Computed values

formula & symmetry & theory & remark & result \\
\hline
Ca2GaN & Cmcm & DFT-r2SCAN & - & average Bader volume of Ca 14.3 Å³; average Bader volume of Ga 32.5 Å³; average Bader volume of N 20.2 Å³ \\
Pt₂Ba₅Ge & I4/mcm & DFT-r2SCAN & - & bulk resistivity times mean free path along the axis where the product is largest 81.8 ×10⁻¹⁶ Ω m²; transport spin polarization Pt -19 % \\
NaH₄PO₈S & P2₁ & r2SCAN+rVV10 & - & in-plane electron effective mass 0.52 m_e; electron density-of-states effective mass 0.53 m_e; effective density of states at the conduction band edge at 300 K 9.6e+18 cm⁻³; energy distance from the lowest conduction band to the next 1.83 eV; hole mass 19 m_e; in-plane hole effective mass m*h,∥ 13 m_e \\
GaRh₄ZrMg₂ & P4/mmm & DFT-r2SCAN & - & main component Vzz of the EFG tensor at Ga 0.42 ×10²¹ V/m²; ηQ(Ga) 0.00; Ga quadrupolar coupling constant CQ (absolute value) 1.75 MHz; highest-frequency Ga NQR line 0.875 MHz \\
GaInAg₆Sr₂ & C2/m & DFT-r2SCAN & - & absorption cross section per unit volume of a small sphere in water from 400 to 700 nm 30 μm²/μm³; absorption cross section per unit volume of a small sphere in water from 700 to 1350 nm 4.4 μm²/μm³ \\
ZnCo₂Nb & P4/mmm & DFT-r2SCAN & - & main component Vzz of the EFG tensor at Nb -2.41 ×10²¹ V/m²; ηQ(Nb) 0.46; Nb quadrupolar coupling constant CQ (absolute value) 18.6 MHz; highest-frequency Nb NQR line 3.05 MHz; main component Vzz of the EFG tensor at Co -3.91 ×10²¹ V/m²; ηQ(Co) 0.46 \\
C14H18BrNO4S & P21 & r2SCAN+rVV10 & - & number of 2p electrons per nitrogen atom in filled states 3.7; VBM-referenced center of mass of the occupied N 2p partial DOS -4.71 eV; number of 3p electrons per sulfur atom in filled states 1.6; VBM-referenced center of mass of the occupied S 3p partial DOS -6.89 eV; number of 4p electrons per bromine atom in filled states 5.2; VBM-referenced center of mass of the occupied Br 4p partial DOS -0.99 eV \\
C₁₄H₁₂F₂N₄O₄ & Cc & r2SCAN+rVV10 & - & enthalpy of formation -0.36 eV atom⁻¹ \\
Ir₉CoTi₂ & P4/mmm & r2SCAN+SOC & - & magnetocrystalline anisotropy K 3.02 MJ/m³; MAE 3.2 meV per magnetic atom \\
Cr₅V₃Ti₄ & Amm2 & DFT-r2SCAN & - & C11 210 GPa; C12 106 GPa; C13 105 GPa; C22 175 GPa; C23 87.5 GPa; C33 202 GPa \\
KBrCl₃ & P1 & DFT-HSE06 & - & calculated min. direct gap 3.63 eV; calculated band gap with SOC 3.53 eV \\
PrTaO₄ (praseodymium orthotantalate) & P2₁/c & r2SCAN shifted to the HSE06 gap & 4f levels left out & lowest photon energy with direct absorption coefficient α_dir ≥ 1 μm⁻¹ 5.31 eV; calculated blueshift of the absorption onset from the bandgap 0.13 eV; lowest photon energy with direct absorption coefficient α_dir ≥ 10 μm⁻¹ 5.58 eV; 589 nm absorption coefficient due to k-conserving transitions 0.00 per μm; ideal PCE at 0.5 μm absorber thickness (direct transitions only) 0.0 % \\
ScNa₂RbCl₆ & C2 & r2SCAN+rVV10 & - & E above hull 27 meV atom⁻¹; cohesive energy 3.85 eV atom⁻¹; crystallographic density Dx 2.15 g/cm^3 \\
FeCo3 & I4/mmm & DFT-r2SCAN & - & absorption cross section per unit volume of a small sphere in water from 400 to 700 nm 15 μm²/μm³; absorption cross section per unit volume of a small sphere in water from 700 to 1350 nm 4.3 μm²/μm³ \\
Zn₁₂Pd₅La₂ & R3̄m & DFT-r2SCAN & - & reflectivity for light of wavelength 450 nm 52 %; reflectivity for light of wavelength 550 nm 60 %; reflectivity for light of wavelength 633 nm 66 %; reflectivity for light of wavelength 650 nm 67 % \\
Pd₂DySi & Pnma & DFT-r2SCAN & - & C11 190 GPa; C12 113 GPa; C13 105 GPa; C22 240 GPa; C23 95.3 GPa; C33 194 GPa \\
Th2N2Se & P-3m1 & DFT-r2SCAN & - & pressure derivative of the band gap -9.8 meV/GPa; calculated hydrostatic deformation potential of the gap (dE_g/dlnV) 1.20 eV; calculated volume deformation potential of the minimum direct band gap -1.31 eV; bulk modulus (K) 122 GPa \\
Zn₄PtSr & P6̄m2 & DFT-r2SCAN & - & bulk modulus B0 81 GPa \\
Ti3Ir2Au & P4/mmm & DFT-r2SCAN & - & average imaginary part of the interband relative permittivity (800–2500 nm) 37 \\
MgLa₂O₄ & Cmce & r2SCAN shifted to the HSE06 gap & - & refractive index n along [100] at λ = 589 nm 2.02; RI at 589 nm (along b) 2.12; index of refraction for c-polarized light (589 nm) 2.06 \\
ScAgBaSe₂S & Cmcm & DFT-r2SCAN & - & Bader partial charge averaged over Ag sites 0.21 e; Bader partial charge averaged over Ba sites 1.47 e; Bader partial charge averaged over Sc sites 1.84 e; Bader partial charge averaged over Se sites -1.17 e; Bader partial charge averaged over S sites -1.18 e \\
Co₅NaS₈ & C2/m & DFT-r2SCAN & - & E above hull 40 meV atom⁻¹; cohesive energy 4.02 eV atom⁻¹; crystallographic density Dx 4.32 g/cm^3 \\
CaZn2As2 & P-3m1 & r2SCAN shifted to the HSE06 gap & - & calculated blueshift of the absorption onset from the bandgap 0.69 eV; lowest photon energy with direct absorption coefficient α_dir ≥ 10 μm⁻¹ 2.60 eV; 589 nm absorption coefficient due to k-conserving transitions 2.3 per μm; ideal PCE at 0.5 μm absorber thickness (direct transitions only) 17.8 % \\
Se₃S₂ & Cc & DFT-HSE06 & - & calculated electronic band gap 2.40 eV \\